Si(110) covered with hydrogen except at the reacting site, band of the bend of GeH bonded to three Si (2 modes per cell) at the reacting site before the step Cl* + H* → HCl(g) (at two bonded surface atoms (Si-Cl and Ge-H)), computational cell 1.3 nm² in area
functional: DFT-PBEsol
ω_harm (intensity-weighted mean): 552 1/cm

amorphous SiO2 surface with 4.1 OH groups per nm², band of the bend of OH bonded to Si (mixed with the Si-O stretch of OH bonded to Si; motion of the slab's own bonds; the higher in wavenumber of 2 such; one mode per cell) at the reacting site before the step O-H* + Si(nPr)Cl3 → O-Si(nPr)Cl2* + HCl, computational cell 1.5 nm² in area
functional: DFT-PBEsol
remark: such values missed their lab check in r2SCAN+rVV10; one small patch, and a learned potential made the glass; less sure, as it couples to atoms that were held
harmonic vibrational frequency: 852 1/cm